{"compound": "hexagonal CoTc₃", "space_group": "P6₃/mmc, no. 194", "system": "(0001) slab", "method": "RPBE", "remark": "on (0001), next to Co and Tc", "RPBE activation energy for N₂ dissociation from the gas phase [eV]": 0.55, "dissociation barrier of adsorbed N₂ (RPBE) [eV]": 1.00, "DFT-RPBE transition state energy for dissociative chemisorption of N₂ [eV]": 0.55, "dissociative chemisorption energy of N₂ with fragments on neighbouring sites at the RPBE level [eV]": -0.10}
{"compound": "hexagonal Zr₁₂Pb₅N₈", "space_group": "P6̄m2, no. 187", "method": "DFT (r2SCAN)", "remark": "with spin-orbit coupling", "E_hull (compound itself excluded from the hull) [meV per atom]": 63}
{"compound": "hexagonal NiZr₅Sb₃", "space_group": "P6₃/mcm, no. 193", "method": "DFT (r2SCAN)", "ΔHf [eV atom⁻¹]": -0.80}
{"compound": "V2SiO4", "space_group": "Imma", "method": "DFT (r2SCAN)", "ρ_calc [g/cm^3]": 4.61, "E_hull (compound itself excluded from the hull) [meV per atom]": 15, "cohesive energy Ec [eV atom⁻¹]": 6.21}